N on O's site in InGaZnO4 (P2/m) (Ga and Zn ordered in rows, charge +1, spin 1, on the O site with 2 Ga and 2 Zn at a mean 1.99 Å, about Cs symmetry, nucleus: Ga with 4 O at 1.87 to 2.19 Å and 1 N at 1.95 Å, 1.95 Å from the atom with the most spin) was studied in r²SCAN on HSE06 geometries (remark: this charge is never the stable one; the isotropic part lacks core polarization; in a test radical the isotropic part was over 25% off the all-electron value), where its isotropic ⁶⁹Ga hyperfine coupling a equals -92.8 MHz and its axial ⁶⁹Ga hyperfine coupling b (A∥ = a + 2b) equals 1.26 MHz.

Within HSE06-D3(BJ)//r²SCAN+rVV10, the reaction Al* + HfCl4(g) → [1 Hf in Al's place, with 1 Cl adsorbed]* + AlCl3(g) at a top Al atom (originally bonded to 3 O) on bare α-Al2O3(0001) (1.37 nm² cell) (remark: not checked against measurements) is found to have a reaction energy of the conversion of -0.55 eV.